Computed values

SiC2 [P-3m1], (11-20) surface, 7.3 Å film by RPBE -> theoretical band gap E_g 0.0 eV
trigonal CNbTi(11-20) slab [P3m1, trigonal], film 4.6 angstroms in thickness by PBE -> E_surf 2.7 J/m2
monoclinic Mo4S5Se3 [Pm, monoclinic] by PBE+D3(BJ) -> mean atomic volume 18 Å³/atom
O2Ti (anatase), (110) surface, film 5.4 angstroms in thickness by PBE+U -> CBM depth below vacuum 4.0 eV; vs expt.: O2Ti (anatase, I41/amd): electron affinity = 3.9 eV